Crystal & Case & Theory & Remark & A_iso(⁵⁵Mn) [MHz] & A_aniso(⁵⁵Mn) (A∥ = A_iso + 2A_aniso) [MHz] \\
\hline
hexagonal GaN & Ge_Ga-Mn_Ga complex, charge +1, spin 2, about C1 symmetry, nucleus: Mn with 4 N at 1.92 to 2.08 Å, part of the defect and with the most spin & PBEsol on HSE06 geometries & transition-metal guests' couplings missed their lab check; the orbital term is left out, and may be large & -80.1 & -23.9 \\